Calculations on a free-standing rutile (P42/mnm) TiO₂(110) slab with 6 cation layers (2×1 cell, bare, doped with 2 Sc for Ti and 1 O vacancy per 38 Å² cell, dopants in the middle layers) with one-shot HSE06 on r2SCAN+rVV10 orbitals and geometries (remark: not checked against measurements) yield a solution energy (taking up bixbyite Sc2O3 and giving off rutile TiO2) of 1.023 eV per Sc.